Computed values

crystal & symmetry & theory & remark & result \\
\hline
K2MoBr4Cl2 & C2/m & r2SCAN+U+rVV10 & - & Bader volume averaged over K sites 22.0 Å^3; Bader volume averaged over Mo sites 13.1 Å^3; Bader volume averaged over Br sites 35.9 Å^3; Bader volume averaged over Cl sites 30.0 Å^3 \\
wurtzite LiBr & P63mc & r2SCAN shifted to the HSE06 gap & - & absorption threshold for vertical transitions at α = 1 μm⁻¹ 6.20 eV; theoretical onset–gap separation (E$_{onset}$ − E$_{gap}$) 0.04 eV; absorption threshold for vertical transitions at α = 10 μm⁻¹ 6.81 eV; α at 589 nm (direct transitions only) 0.00 per μm; ideal solar cell efficiency for a 0.5 μm thick absorber with direct absorption only 0.0 % \\
La2Zn3 & Cmcm & r2SCAN meta-GGA & metallic, and in good metals electrons carry most of the heat & K/μ 2.50; v$_{l}$ 3.25 km s⁻¹; transverse sound velocity 1.66 km s⁻¹; mean sound velocity v$_{m}$ 1.86 km s⁻¹; Debye temperature T$_{D}$ 191 K; minimum phonon thermal conductivity 0.44 W m-1 K-1 \\
Mg$_{3}$Pd$_{3}$Ga$_{8}$ & Immm, orthorhombic & r2SCAN meta-GGA & - & mean Bader charge on magnesium atoms 1.60 e; mean Bader charge on palladium atoms -1.09 e; mean Bader charge on gallium atoms -0.19 e \\
HfGaAl & Imma, orthorhombic & r2SCAN meta-GGA & - & reflectivity (450 nm) 56 %; reflectivity (550 nm) 59 %; reflectivity (633 nm) 59 %; reflectivity (650 nm) 59 % \\
YCuIn & P-62m & r2SCAN meta-GGA & - & E$_{f}$ -0.50 eV/atom \\
PuO$_{2}$(NO$_{3}$) & Imm2, orthorhombic & HSE06 hybrid DFT & - & theoretical band gap 3.39 eV \\
Cr$_{3}$CoAs$_{4}$ & P2/m, monoclinic & r2SCAN meta-GGA & - & elastic stiffness constant C$_{11}$ 163 GPa; elastic stiffness constant C$_{12}$ 71.2 GPa; elastic stiffness constant C$_{13}$ 81.0 GPa; elastic stiffness constant C$_{22}$ 184 GPa; elastic stiffness constant C$_{23}$ 83.2 GPa; elastic stiffness constant C$_{33}$ 180 GPa \\